Calculated properties

the gas-phase oxidative addition Ir(C2H4)Cp + CH3OH → IrH(C2H4)(CH3O)Cp
functional: r2SCAN-D4//ωB97X-D3(BJ)
remark: the same calculation in ωB97M-V missed its lab check on activation energies
ΔH‡(298 K) relative to separated reactants on the singlet surface: -32.1 kJ mol⁻¹

gas-phase reaction In(OiPr)3 + NH3 → In(NH2)(OiPr)2 + iPrOH
functional: CCSD(T)//PBE0-D3(BJ)
remark: not checked against measurements; the saddle lies below the separated products; the reactants first form a complex; the barrier from the reactants' complex may be much higher
enthalpy of activation at 298 K (one step, relative to separated reactants): -34.6 kJ mol⁻¹

gas-phase ligand exchange between SiHCl$_3$ and AlI$_3$ to form SiCl$_3$I and AlHI$_2$
functional: PW6B95-D3(BJ)//ωB97X-D3(BJ)
remark: not checked against measurements
ΔH‡(298 K) relative to separated reactants on the singlet surface: 77.6 kJ mol⁻¹

the gas-phase reaction AlH2(NHMe) → AlH + MeNH2
functional: CCSD(T)//PBE0-D3(BJ)
remark: not checked against measurements
single-step enthalpy barrier at 298 K: 278.5 kJ mol⁻¹

gas-phase NH$_3$ activation by RhCl(CO) through oxidative addition to yield RhH(NH$_2$)Cl(CO)
functional: CCSD(T)//ωB97X-D3(BJ)
remark: the same calculation in ωB97M-V missed its lab check on activation energies; its basis overbinds saddles with such heavy atoms, so the barrier is probably too low
ΔH‡(298 K) relative to separated reactants on the singlet surface: 4.2 kJ mol⁻¹

gas-phase oxidative addition Ru(PhEt) + HI → RuH(PhEt)I, PhEt: ethylbenzene
functional: ωB97M-V//ωB97X-D3(BJ) (ωB97X-V for some structures)
remark: this method missed its lab check on activation energies
enthalpic barrier at 298 K from infinitely separated reactants along the triplet reaction path: -61.6 kJ mol⁻¹

the gas-phase oxidative addition CoCp(CO) + H2O → CoHCp(OH)(CO)
functional: PW6B95-D3(BJ)//ωB97X-D3(BJ)
remark: the same calculation in ωB97M-V missed its lab check on activation energies
enthalpic barrier at 298 K from infinitely separated reactants along the triplet reaction path: 145.8 kJ mol⁻¹

gas-phase reaction ZnMe(iBu) → ZnHMe + Me2C=CH2
functional: ωB97M(2)//PBE0-D3(BJ)
remark: not checked against measurements
single-step enthalpy barrier at 298 K: 178.1 kJ mol⁻¹

the gas-phase reaction Ir(acac)(cod) + H2 → IrH(cod) + Hacac, acac: acetylacetonato, cod: 1,5-cyclooctadiene
functional: ωB97M-V
remark: not checked against measurements; the saddle lies below the separated products; oxidative addition wasn't searched
enthalpy of activation at 298 K (one step, relative to separated reactants): 116.8 kJ mol⁻¹
one-step free-energy barrier at T = 298 K and p = 1 bar, measured from the isolated reactants: 145 kJ mol⁻¹
one-step free-energy barrier at T = 500 K and p = 1 bar, measured from the isolated reactants: 166 kJ mol⁻¹
one-step free-energy barrier at T = 700 K and p = 1 bar, measured from the isolated reactants: 189 kJ mol⁻¹
activation entropy at 298 K and 1 bar for a single step, relative to separated reactants: -94 J/(mol K)

gas-phase reaction AlH3(NMe3) + H2O → AlH2(OH)(NMe3) + H2
functional: ωB97M-V//PBE0-D3(BJ)
remark: not checked against measurements; the barrier from the reactants' complex may be much higher
enthalpy of activation at 298 K (one step, relative to separated reactants): 29.6 kJ mol⁻¹
one-step free-energy barrier at T = 298 K and p = 1 bar, measured from the isolated reactants: 72 kJ mol⁻¹
one-step free-energy barrier at T = 500 K and p = 1 bar, measured from the isolated reactants: 101 kJ mol⁻¹
one-step free-energy barrier at T = 700 K and p = 1 bar, measured from the isolated reactants: 129 kJ mol⁻¹

the gas-phase reaction TiH4 + H2O → TiH3(OH) + H2
functional: PBE0-D3(BJ)
remark: not checked against measurements; the reactants first form a complex; the barrier from the reactants' complex may be much higher
enthalpy of activation at 298 K (one step, relative to separated reactants): -64.3 kJ mol⁻¹
activation entropy at 298 K and 1 bar for a single step, relative to separated reactants: -123 J/(mol K)

gas-phase reaction S(OiPr)2 → SH(OiPr) + Me2CO
functional: r2SCAN-D4//PBE0-D3(BJ)
remark: not checked against measurements
single-step enthalpy barrier at 298 K: 179.5 kJ mol⁻¹

the gas-phase reaction P(NEtMe)3 → PH(NEtMe)2 + MeN=CHMe
functional: r2SCAN-D4//PBE0-D3(BJ)
remark: not checked against measurements
single-step enthalpy barrier at 298 K: 241.8 kJ mol⁻¹

gas-phase reaction IrCl(PF3)2 + NH3 → Ir(NH2)(PF3)2 + HCl
functional: ωB97M(2)//PBE0-D3(BJ)
remark: not checked against measurements; the saddle lies below the separated products; the barrier from the reactants' complex may be much higher
enthalpy of activation at 298 K (one step, relative to separated reactants): 52.5 kJ mol⁻¹

the gas-phase reaction As(NEt2)3 + H2O → As(NEt2)2(OH) + HNEt2
functional: ωB97M(2)//PBE0-D3(BJ)
remark: not checked against measurements; the barrier from the reactants' complex may be much higher
enthalpy of activation at 298 K (one step, relative to separated reactants): 69.1 kJ mol⁻¹

gas-phase reaction TeF2 + H2O → TeF(OH) + HF
functional: CCSD(T)//PBE0-D3(BJ)
remark: not checked against measurements; the barrier from the reactants' complex may be much higher
enthalpy of activation at 298 K (one step, relative to separated reactants): 22.6 kJ mol⁻¹

gas-phase reaction Ti(NEtMe)(OMe)3 → Ti(NHMe)(OMe)3 + C2H4
functional: ωB97M(2)//PBE0-D3(BJ)
remark: not checked against measurements
single-step enthalpy barrier at 298 K: 277.3 kJ mol⁻¹

the gas-phase reaction GaMe2Et → GaHMe2 + C2H4
functional: CCSD(T)//PBE0-D3(BJ)
remark: the same calculation in ωB97M-V missed its lab check
single-step enthalpy barrier at 298 K: 147.6 kJ mol⁻¹

RhCl(CO)$_2$ + H$_2$O$_2$ → Rh(OOH)(CO)$_2$ + HCl (gas-phase protonolysis)
functional: PBE0-D3(BJ)//ωB97X-D3(BJ)
remark: the same calculation in ωB97M-V missed its lab check on activation energies; the saddle lies below the separated products
ΔH‡(298 K) relative to separated reactants on the singlet surface: 15.3 kJ mol⁻¹

gas-phase reaction RhCl(PF3)2 + HCOOH → Rh(HCOO)(PF3)2 + HCl
functional: ωB97M-V//ωB97X-D3(BJ)
remark: this method missed its lab check on activation energies; the saddle lies below the separated products
ΔH‡(298 K) relative to separated reactants on the singlet surface: -35.0 kJ mol⁻¹

gas-phase reaction SiMe(OMe)3 + HF → SiF(OMe)3 + CH4
functional: r2SCAN-D4//PBE0-D3(BJ)
remark: not checked against measurements; the barrier from the reactants' complex may be much higher
enthalpy of activation at 298 K (one step, relative to separated reactants): 114.4 kJ mol⁻¹

gas-phase ligand exchange Mo((CH3)3CN)2(N(CH3)2)2 + Si2H6 → MoH((CH3)3CN)2(N(CH3)2) + CH3N(CH3)SiH2SiH3
functional: r2SCAN-D4//ωB97X-D3(BJ)
remark: not checked against measurements
ΔH‡(298 K) relative to separated reactants on the singlet surface: 39.9 kJ mol⁻¹

gas-phase reaction CoCp(CO)2 + Si(NH2)4 → Co(NH2)(CO)2 + Si(NH2)3(cyclo[CHCHCHCHCH]), second reactant: a molecular model of an amino group; surface modeled: silicon nitride
functional: PW6B95-D3(BJ)//ωB97X-D3(BJ)
remark: not checked against measurements; the saddle lies below the separated products; another of the model's groups binds in the highest saddle, which may lie too low
enthalpic barrier at 298 K from infinitely separated reactants along the triplet reaction path: 148.5 kJ mol⁻¹

the gas-phase reaction GeMe3(OiPr) → GeMe3(OH) + propene
functional: ωB97M(2)//PBE0-D3(BJ)
remark: not checked against measurements
single-step enthalpy barrier at 298 K: 259.9 kJ mol⁻¹

gas-phase reaction SeH(NEt2) → SeH(NHEt) + C2H4
functional: PBE0-D3(BJ)
remark: not checked against measurements
single-step enthalpy barrier at 298 K: 264.2 kJ mol⁻¹
entropy of activation at 298 K and 1 bar (one step): 11 J/(mol K)

gas-phase reaction TiF4 + SiH4 → TiHF3 + SiH3F
functional: ωB97M(2)//PBE0-D3(BJ)
remark: not checked against measurements
enthalpy of activation at 298 K (one step, relative to separated reactants): 110.3 kJ mol⁻¹

the gas-phase reaction AlEt3 + H2O → AlEt2(OH) + C2H6
functional: PBE0-D3(BJ)
remark: not checked against measurements; the reactants first form a complex; the barrier from the reactants' complex may be much higher
enthalpy of activation at 298 K (one step, relative to separated reactants): -24.5 kJ mol⁻¹
activation entropy at 298 K and 1 bar for a single step, relative to separated reactants: -156 J/(mol K)

gas-phase reaction Ti(NHEt)(NMe2)3 → Ti(NH2)(NMe2)3 + C2H4
functional: r2SCAN-D4//PBE0-D3(BJ)
remark: not checked against measurements
single-step enthalpy barrier at 298 K: 256.6 kJ mol⁻¹

gas-phase reaction MoCp2 + HOSiH2OSiH2OH → MoH(OSiH2OSiH2OH)Cp2, second reactant: a molecular model of a pair of neighbouring silanols; surface modeled: silica
functional: PBE0-D3(BJ)//ωB97X-D3(BJ)
remark: not checked against measurements; a proton relay through the neighboring OH wasn't searched, and can be far lower
enthalpic barrier at 298 K from infinitely separated reactants along the triplet reaction path: 59.4 kJ mol⁻¹

gas-phase reaction SiCl3(CH2CH2CH3) + cyclo[NHSiH2NHSiH2] → SiCl2(CH2CH2CH3)(NHSiH2NHSiH2Cl), second reactant: a molecular model of a silazane ring of two Si; surface modeled: silicon nitride
functional: PBE0-D3(BJ)//ωB97X-D3(BJ)
remark: not checked against measurements; a structure keeps a stray imaginary mode; part of the path wasn't followed, so the barrier may be higher
ΔH‡(298 K) relative to separated reactants on the singlet surface: 21.4 kJ mol⁻¹

gas-phase reaction Sb(NEt2)3 → SbH(NEt2)2 + EtN=CHMe
functional: PBE0-D3(BJ)
remark: not checked against measurements
single-step enthalpy barrier at 298 K: 241.2 kJ mol⁻¹
entropy of activation at 298 K and 1 bar (one step): -7 J/(mol K)

gas-phase ligand exchange between SiF$_4$ and SiH$_2$Cl$_2$ to form SiClF$_3$ and SiH$_2$ClF
functional: PBE0-D3(BJ)//ωB97X-D3(BJ)
remark: not checked against measurements
ΔH‡(298 K) relative to separated reactants on the singlet surface: 148.5 kJ mol⁻¹